r2SCAN meta-GGA predicts that MgHfWN4 in P4122 has a shear modulus of 110 GPa and a Young's modulus of 278 GPa. r2SCAN meta-GGA predicts that Ni3 Pd2 in R-3m, #166 has a density ρ of 10.22 g/cm3, an E_hull (compound itself excluded from the hull) of 77 meV atom⁻¹, a cohesion energy of 4.37 eV atom⁻¹ and a density of states at the Fermi level of 0.77 per eV per atom. HSE06+D3 gives Mo12 Pt1 S24 in P3m1, #156 a calculated energy band gap of 1.0 eV. r2SCAN+rVV10 gives Rb4SeS3 in P31m a magnetic moment per atom of 0.0 μB/atom. r2SCAN meta-GGA gives the (203) surface of Cs5Ge3 in C2 (remark: perhaps lowered by a distortion) a surface energy of 0.1 J/m2. r2SCAN meta-GGA predicts that an Al4 Cu9 Sr1(101) slab in I4/mcm, #140 has a surface energy of 1.5 J/m2. r2SCAN meta-GGA gives SrPd5 in P6/mmm a bulk modulus K of 121 GPa. HSE06 hybrid DFT gives Ba1 Ga1 O6 Sb1 Sr1 in F-43m, #216 a calculated lowest direct bandgap of 2.64 eV and a calculated band-gap energy (incl. SOC) of 2.63 eV. r2SCAN meta-GGA predicts that As48 La4 Rh3 Ru12 Sb1 in R-3, #148 has a magnetic moment per atom of 0.0 μB/atom. r2SCAN meta-GGA gives Ga5V4O16(PO4)·H2O in P1, #1 a density ρ of 2.73 g/cm3, an E_hull (compound itself excluded from the hull) of 41 meV atom⁻¹ and a cohesion energy of 5.22 eV atom⁻¹. an optimally tuned hybrid with spin-orbit coupling predicts that cubic BaZrO3 has a calculated energy band gap of 5.3 eV. As measured, BaZrO3 (Pm-3m) has a band gap of 5.3 eV (cubic perovskite). r2SCAN meta-GGA gives Cu2 O3 Si1 in Immm, #71 an average volume per atom of 17 Å3/atom. vdW-DF3-opt2 predicts that S4 Sn3 Ta2 in R-3m, #166 has an average volume per atom of 22 Å3/atom. r2SCAN meta-GGA predicts that In1 Nd4 Ni4 in Immm, #71 has a bulk modulus K of 67 GPa. r2SCAN+rVV10 predicts that Be1 Ge1 Rb2 Se2 Te2 in C2/c, #15 has a surface energy weighted by Wulff facet area fractions of 0.24 J/m2, a surface area fraction of the dominant form on the equilibrium crystal shape of 40 %, a Wulff shape flatness of 1, a degree of elongation of the equilibrium particle shape of 2.46, an equilibrium crystal shape (ECS) sphericity Ψ of 0.84 and a formation energy of a 5 nm nanoparticle of -0.753 eV atom⁻¹. DFT (PBEsol) predicts that N5 Re4 V3 in P-6m2, #187 has a shear modulus of 248 GPa and a Young's modulus of 616 GPa. r2SCAN+rVV10 predicts that La3ZrSb5 in P63/mcm has an average volume per atom of 29 Å3/atom. DFT-LDA gives CsRbMo3Tc3Sb3Se3 in P21/m a bulk modulus K of 35 GPa. r2SCAN+rVV10 gives Bi1 La2 Pb1 in I41/amd, #141 a magnetic moment per atom of 0.0 μB/atom. r2SCAN+U+rVV10 gives Cu(NO3)2 in Pmc21 a bulk modulus K of 31 GPa. r2SCAN meta-GGA gives Ca1 N10 Si7 in Pc, #7 an enthalpy of formation of -1.3 eV atom⁻¹. r2SCAN meta-GGA predicts that Al2 Ca2 Ge2 Te1 in P63mc, #186 has a shear modulus of 36 GPa and a Young's modulus of 89 GPa. r2SCAN meta-GGA predicts that C6 Cs1 O6 Ti9 in C2/m, #12 has a γ (most stable face and termination) of 0.21 J/m2 and a work function of the most stable termination of the lowest-energy surface of 1.83 eV. r2SCAN meta-GGA gives Ag15Hg2Al15O32 in C2/m a density ρ of 6.74 g/cm3, an E_hull (compound itself excluded from the hull) of 52 meV atom⁻¹ and a cohesion energy of 4.96 eV atom⁻¹. r2SCAN meta-GGA gives Si1 Zr1 in Fm-3m, #225 a magnetic moment per atom of 0.0 μB/atom. r2SCAN+rVV10 gives a Cd1 Hg2 Se2 Te1(100) slab in Cmc21, #36 an IP of 5.5 eV. r2SCAN meta-GGA gives Al4 Cu1 Fe3 in P4/mmm, #123 an enthalpy of formation of -0.2 eV atom⁻¹. r2SCAN+rVV10 gives an Al1 Hg2 Li1 Mg2 S6(010) slab in P1, #1 a surface energy of 0.5 J/m2. a learned potential, on slabs that it relaxed and DFT didn't predicts that Ta3V10S24 in Cm has a ⟨γ⟩_Wulff (MLIP-relaxed slabs, not DFT-relaxed) of 0.62 J/m2, a surface area share of the dominant form in the equilibrium morphology (slabs relaxed by ML potential, not DFT) of 21 %, a Wulff shape flatness (MLIP-relaxed slabs, no DFT relaxation) of 1.54, an elongation of the Wulff construction from slabs optimized with a machine learning interatomic potential but not with DFT of 1.02 and a Wulff shape sphericity (MLIP-relaxed slabs, no DFT relaxation) of 0.92. r2SCAN meta-GGA gives a Ca1 Ni8 Zn4(210) slab in I4/mmm, #139 (treated as non-magnetic) a surface energy of 1.7 J/m2. r2SCAN meta-GGA gives N3 Sb12 Te1 Zr20 in P-31m, #162 an average volume per atom of 21 Å3/atom. r2SCAN+rVV10 gives a Ca1 Se2 Sn1(110) slab in P4/mmm, #123 an IP of 3.6 eV.